Simulation summary

* OH-terminated α-quartz SiO₂(0001) (geminal silanols, 9.7 OH/nm²), etch step (*O)2Si(OH)2 + HCOOH(g) → (*O)Si(OCHO)(OH)2 + *OH (HCOOH breaking the Si-O back bond), computational cell spanning 1.44 nm² in the surface plane: r2SCAN+rVV10 (remark: so low a frequency is only rough) lower bound on the magnitude of the TS imaginary frequency 103 cm^-1